Computed values

At the transition-state theory on r2SCAN+rVV10 level, the reaction Al-O + H2 → Al-H + H-O of one molecule with one Al-O bond in a-Zr2Al2O7 (single reaction site chosen for low E_product, 1.81 Å bond, first shell of attacked Al: 5 O, of leaving O: 2 Al and 1 Zr, θ at O = 104° and 136° relative to the bond) (remark: not checked against measurements; a learned potential made the glass; may be several orders of magnitude too high; the search is unsure in glasses with a metal; the attacked bond doesn't fully break; no tunnelling or back reaction) shows a log10(k/s⁻¹) at 25 °C, with the molecule already next to the bond of -0.1 and a log₁₀ of the pseudo-first-order rate constant per bond in s⁻¹, in equilibrium with gas at 1 bar and 25 °C of -25.0. At the RPBE + harmonic transition-state theory on rescaled rev-vdW-DF2 geometries and vibrations level, B migration (inward) at tetragonal WSi2(112) (Si termination) (1.2 B/nm², most stable site at depth ≤ 2.15 Å → most stable site at 2.15–4.3 Å depth) (remark: not checked against measurements; a lower route may have been missed; the saddle leads to a state with a displaced host atom) shows a log₁₀ rate constant (s⁻¹) at 200 °C of 0.9, a log₁₀ rate constant (s⁻¹) at 300 °C of 3.0 and a log₁₀ rate constant (s⁻¹) at 400 °C of 4.5. According to BEEF-vdW + harmonic transition-state theory on rescaled rev-vdW-DF2 geometries and vibrations, out-diffusion of nitrogen at the stepped (10-15) surface of ruthenium (1.0 N nm⁻², initial state: lowest-energy site 2.15–4.3 Å deep, final state: lowest-energy site ≤ 2.15 Å deep) (remark: the same calculation in rev-vdW-DF2 missed its lab check) has a log₁₀ rate constant (s⁻¹) at 200 °C of 2.0, a log₁₀ rate constant (s⁻¹) at 300 °C of 3.9 and a log₁₀ rate constant (s⁻¹) at 400 °C of 5.2. According to BEEF-vdW + harmonic transition-state theory on rescaled rev-vdW-DF2 geometries and vibrations, outdiffusion of atomic nitrogen at the silicon/titanium-terminated TiSi(210) surface (axes b < c < a, 1.0 N atoms/nm², from its most stable site up to 2.15 Å deep to that on the surface) (remark: not checked against measurements; a lower route may have been missed) has a log₁₀ rate constant (s⁻¹) at 200 °C of 5.9, a log₁₀ rate constant (s⁻¹) at 300 °C of 7.1 and a log₁₀ rate constant (s⁻¹) at 400 °C of 8.0.